Calculated properties

r2SCAN+rVV10 gives BaIn2Se2S2 (space group Cccm) a Pugh's ductility index (B/G) of 1.80, a longitudinal wave velocity of 3.48 km/s, a speed of sound (transverse waves) of 1.97 km/s, an average sound speed v_avg of 2.19 km/s, a characteristic Debye temperature Θ of 211 K and a minimum lattice thermal conductivity κ_min of 0.43 W/mK.